Calculated properties

CoCrTi2 (P4/mmm) was studied in DFT (r2SCAN), where its bulk modulus equals 144 GPa.

Pd8Fe (I4/mmm) was studied in DFT (r2SCAN), where its permittivity at 633 nm (ε1) equals -18 and its permittivity at 633 nm (ε2) equals 23.

Hf2NbAu (P4/mmm) was studied in DFT (r2SCAN), where its interband ε2 (3 eV) equals 13 and its interband ε2 (5 eV) equals 11.

LiTaF6 (Fm-3m) was studied in DFT (r2SCAN), where its mean Bader charge (Li) equals 0.93 e, its mean Bader charge (Ta) equals 3.31 e and its mean Bader charge (F) equals -0.71 e.

PtLaSr2Ba (P4/mmm) was studied in DFT (r2SCAN), where its mean Bader charge (Ba) equals 0.26 e, its mean Bader charge (Sr) equals 1.09 e, its mean Bader charge (La) equals 0.08 e and its mean Bader charge (Pt) equals -2.51 e.

CeLa2Li3S6 (C2/m) was studied in r2SCAN shifted to the HSE06 gap, where its refractive index at 589 nm (perpendicular to the ab plane) equals 2.15, its refractive index at 589 nm (along a) equals 2.25 and its refractive index at 589 nm (along b) equals 2.25.

Lu5Pd2In4 (Pbam) was studied in DFT (r2SCAN), where its field gradient Vzz (Pd) equals 9.29 ×10²¹ V/m², its field gradient's asymmetry (Pd) equals 0.45, its quadrupole coupling size (Pd) equals 148 MHz and its highest NQR line (Pd) equals 42.9 MHz.

Within r2SCAN+U+rVV10, VScCsI6 (P312) is found to have a magnetisation of 0.086 T.